Computed values

1. IrSbTe (P213), +2% biaxial strain in the (111) plane: r²SCAN (remark: doubtful: two programs disagree under PBEsol) CBM effective mass 0.72 mₑ
2. β-GaS (P63/mmc): r2SCAN+D3(BJ) CBM effective mass 0.45 mₑ
3. Pt2SnS3Se3 (P3m1), -2.4% (0001) biaxial strain: r2SCAN+D3(BJ) CBM effective mass 0.50 mₑ
4. Al3GaIn3P7 (R3m): PBEsol (remark: doubtful) CBM effective mass 0.14 mₑ